| compound | space group | case | theory | remark | result |
|---|---|---|---|---|---|
| freestanding (001)-oriented ZrO2 thin film 6 cation layers thick, cut from the ferroelectric orthorhombic Pca2_1 phase | - | polar axis c, with 1 × (OH⁻ added on the positive face and H⁺ added on the negative face) per 27 Å² cell | PBEsol on r2SCAN+rVV10 geometries | not checked against measurements; rough, as the bare film leaves this phase | E_ads per charge pair put on the faces of the bare film by taking up H2O (negative if favourable) -0.746 eV |
| monoclinic hafnium oxide | - | (W_Hf–C_O) defect complex, charge -2, spin 1, on the O site with 4 Hf at a mean 2.20 Å, about C1 symmetry, nucleus: Hf with 7 O at 2.02 to 2.31 Å, 3.29 Å from the atom with the most spin | r2SCAN on HSE06 geometries | - | Voronoi spin population of the atom 0.003 electrons |
| O vacancy near the interfaces of HfO2 over SiO2 on Si(001) | - | 0.1 Å into the amorphous SiO2 from interface 3, the second interface of SiO2 with HfO2, at a site bonded to 3 Hf | HSE | one site in one model; shallow levels aren't counted | equilibrium charge state at E_F = E_VBM of Si 1 e; stable defect charge at the n-type limit of the Si gap (E_F = E_CBM) 0.00 e |
| silicon carbide | F-43m | substitutional Ti on the Si site at the C core of the Lomer edge dislocation, Burgers vector 1/2⟨110⟩, line along ⟨110⟩, glide plane (001), core structure: 5/7 ring, one defect per 12.3 Å of line | dielectric-dependent r2SCAN hybrid on r2SCAN geometries | the same calculation in r2SCAN missed its lab check in Si; the crystal between the cell's cores is strongly sheared | segregation energy to the dislocation for charge state 0, sign chosen so that positive means attraction 1.34 eV |
| gaseous Te(NH2)(NEtMe) | - | name: amido(ethylmethylamido)tellurium | G0W0@ωB97X-D3(BJ)//ωB97X-D3(BJ) | - | IE of occupied level 1, numbered from the top with degenerate levels merged 7.9 eV |
| a-In-Zn-O (cation ratio In:Zn = 2:1) | - | O atom (bonded to 4 In at 2.11 to 2.27 Å), defect-free, quenched sample 6 | HSE06 on r2SCAN geometries | such values missed their lab check; a learned potential made the glass | ¹⁷O quadrupolar coupling constant C_Q 0.83 MHz |
| (2×1) Ge(100) with one hydrogen atom chemisorbed on each atom of the surface dimers | - | etch step (*Ge)2(*GeH)Ge• + CH3Cl(g) → (*Ge)2(*GeH)GeCl + CH3(g) (the dangling bond taking Cl from CH3Cl), 1.28 nm² cell | r2SCAN+rVV10 | - | change Δp in the outward component of the cell's electric dipole moment from the starting surface to the activated complex 0.14 e Å; net charge on the reacting Ge atom at the transition state from Hirshfeld population analysis 0.07 e; net charge on the reacting C atom at the transition state from Hirshfeld population analysis -0.09 e; net charge on the reacting Cl atom at the transition state from Hirshfeld population analysis -0.10 e; change in outward dipole moment per cell after the reaction step and removal of any gaseous product, relative to the surface before the step -0.20 e Å |
| polar orthorhombic ZrO2 (space group 29) with cation-site Sr at 6.25% and compensating O vacancies on 3.12% of the O sublattice | - | clamped to the polar phase's (111) plane at +2% biaxial strain, in its own lowest orientation, one quasi-random Zr30Sr2O62 cell | r2SCAN+rVV10 | not checked against measurements; the best-oriented polar phase is strongly distorted | pseudocubic short-axis length 5.130 Å; middle pseudocubic lattice parameter 5.160 Å; longest pseudocubic axis 5.284 Å |
| interstitial N at the coincidence interface of Pnma NiSi(010) with Ta-terminated WC-type TaN(0001) | - | one solute atom per 1.42 nm², matched at 5:19 surface cells, rotated by 7.4°, TaN strained by 3.5% and -3% | r²SCAN | this method missed its lab check; an idealized interface, with no sites tried inside the TaN; the host has moments that may be an artifact; the conductor would break within itself first | Rice-Wang ΔW_sep per solute, solute retained on the cleaved NiSi surface (< 0 embrittling) 0.19 eV; shift in the work of separation per unit interface area due to segregation, for cleavage leaving the solute on NiSi 0.02 J m⁻² |
| silicon | - | (Ni_i–Bi_Si) defect complex, net spin 0 μB at charge +1 and 1 μB at charge 0 | HSE | the pair isn't bound at some charges; such barriers missed their lab check, and real ones can be far lower | electron capture barrier E_b (classical, CCD, initial charge state q = +1) 0.12 eV; activation barrier for capture of an electron at charge +1, Marcus model 0.05 eV |
| titanium disilicide | Cmcm | (110) cleavage, C49 structure, axes a < c < b | r²SCAN | this method missed its lab check; r2SCAN probably overstates the clean faces' magnetism; leaves out plastic flow and lattice trapping | Griffith fracture toughness K_Ic (min. over crack front orientations) 1.02 MPa m^0.5; ideally brittle (Griffith) mode I toughness, maximised over crack front orientation 1.07 MPa m^0.5 |
| α-alumina | R-3c | (H_i–Hf_Al) defect complex, charge -1, spin 1/2, about C1 symmetry, nucleus: O with 4 Al at 1.84 to 1.98 Å, 3.2 Å from the atom with the most spin | HSE | - | ¹⁷O HFC principal value A_ii (lowest in magnitude) -22.9 MHz; intermediate-magnitude principal value of the ¹⁷O hyperfine tensor -23.1 MHz; oxygen-17 hyperfine interaction tensor eigenvalue farthest from zero -29.0 MHz; core correction A_1c to the ¹⁷O Fermi-contact hyperfine coupling 0.92 MHz |
| a-InGaZnO (In:Ga:Zn = 1:3:6) | - | Zn atom (bonded to 4 O; 2.60 Å from the defect) at an O vacancy holding one H (charge -1; as H on metal; the missing O was bonded to 1 In, 1 Ga and 2 Zn; nearest metals Zn at 1.6 Å, Zn at 1.8 Å, Ga at 2.2 Å, In at 2.3 Å and Zn at 2.6 Å) | r²SCAN | not checked against measurements; a learned potential made the glass; it may ionize in a larger cell; metals trap two of the electrons, and in HSE06 such forms are almost never as stable as charge +1; without the cell's charged background, about 0.2 eV higher per unit of positive charge; with the core hole its sign may differ | initial-state zinc 1s core-electron binding energy minus its mean value in the film without defects 0.29 eV; Zn 1s binding energy shift in the initial-state approximation, relative to the same atom without the defect -0.03 eV |
| beta-gallium oxide | C2/m | Mo_Ga center, on the Ga site with 6 O neighbours at a mean 2.00 Å, net spin 1 μB at charge +2 and 2 μB at charge +1 | r²SCAN | such values missed their lab check | full width at half maximum of the emission band at 0 K for electron capture at charge +2 0.52 eV |
| MgZnO2 | Pmc21 | Gd_Zn center, an ordered alloy | DD-RSH-CAM | a further charge may be stable; this method missed its lab check | maximum stable charge state 1 e; minimum stable charge q_min 0.00 e |
| As substituting for Si at the (114)[1-10] symmetric tilt grain boundary in C11b MoSi2 | - | substituting for Si 0.7 Å from the boundary plane, one solute atom per 0.81 nm² | r²SCAN | not checked against measurements | ΔE_seg from a substitutional site in bulk MoSi2 (negative = attractive) -0.07 eV |